- 2H-WSe2 (space group P63/mmc) doped with 2.0×10²¹ cm⁻³ bromine occupying 6.25% of the selenium sites, bulk layered material, ordered neutral dopants, lattice constants fixed at pristine r2SCAN+rVV10 values, SOC neglected: LAK on r2SCAN+rVV10 geometries (remark: not checked against measurements) number of free electrons per dopant atom 1
- interface-adjacent H interstitial in the Al2O3/Al0.25Ga0.75N(0001) heterostructure, depth 5.1 Å in amorphous Al2O3 from interface 1 (Ga-polar (0001) Al0.25Ga0.75N/a-Al2O3), q = +1: bonded to 1 O, q = -1: bonded to 2 Al: HSE06 (remark: one site in one model; the H stays a proton, with its electrons on the stack's own atoms; this method missed its lab check) a_iso (27Al, atom with the most spin, q = 0) 622.1 MHz
- zinc segregated at the Cu(111)∥N-terminated wz-AlN(000-1) coincidence interface, most stable interstitial site, solute density one per 0.72 nm², cells matched 13:9 at the surfaces, in-plane twist 13.9°, AlN strains -2.2% and -2.2%: r2SCAN (remark: not checked against measurements; an idealized interface, with no sites tried inside the AlN; the cell's two interfaces act on each other across the thin layer) segregation energy relative to a substitutional site in bulk Cu (negative = favorable segregation) -0.13 eV
- monoclinic ordered Sc0.125Al0.875N (Cm), Ag interstitial (Ag_i), chemically ordered alloy, growth conditions giving the lowest formation energy, Δμ(Ag) = 0 eV with respect to elemental Ag: r2SCAN with HSE06 band edges (remark: a lower state may be missing; an unsure finite-size correction; not checked against measurements) E_form at the VBM (q = +3) 2.64 eV
- AlN(0001) with 75% NH2 and 25% NH3 on the top-layer Al sites, Al atom (bonded to 3 C, and to N of the surface) of intact adsorbed AlEt3, 1.00 nm⁻² coverage: r2SCAN ΔSCF on r2SCAN+rVV10 geometries (remark: its lab check passed, but had no case like this; the slab has an unscreened polarization field; the slab's own field lowers the top's lines by roughly 0.55 eV against the substrate's; its calibration, in a metal, may not carry over) Al 2p3/2 core ionization energy (relative to the vacuum level of the surface with no adsorbate, calibrated using one experimental peak) 76.12 eV
- AlH(CH3)2* → AlH(CH3)* + CH3* step on Al-terminated Al3Ti(110) already holding 3.6 N(CH3)2* per nm², slab area 1.4 × 10⁻¹⁴ cm² per cell: RPBE//rev-vdW-DF2 (remark: the layer rearranges into a higher form than its reference, and a lower one may exist; the saddle has no imaginary mode on a rigid slab) reverse activation barrier from the separately adsorbed products 0.59 eV
- dissociation of Ni(PF3)4* into Ni(PF3)3* and PF3* on the Ni/Si-terminated NiSi(111) surface precovered with 2.6 Si atoms per nm², slab area 1.54 × 10⁻¹⁴ cm² per cell: harmonic transition-state theory on optB88-vdW//rev-vdW-DF2 (remark: the same calculation in rev-vdW-DF2 missed its lab check on clean surfaces' barriers; may be too fast, as any rise to the separated fragments isn't counted) log10(kf/s⁻¹) at 200 °C 3.6, log10(kf/s⁻¹) at 300 °C 5.2, log10(kf/s⁻¹) at 400 °C 6.4, log10 of the reactive uptake coefficient per gas-surface collision at T = 300 °C -5.6
- gas-phase dissociation Te(NH2)(NEt2)⁻ → Te(NEt2) + NH2⁻: ωB97M-V//ωB97X-D3(BJ) (remark: not checked against measurements) D(0 K) 1.83 eV